When Al-doped 3C-SiC (10^20.15 cm⁻³) grown at 1600 °C with an anion share of 1 is calculated with VASP (PBEsol), the log10 of the holes per cm³ is 20.15, the log10 of the solubility per cm³ is 20.08 and the supersaturation is 0.0426 eV.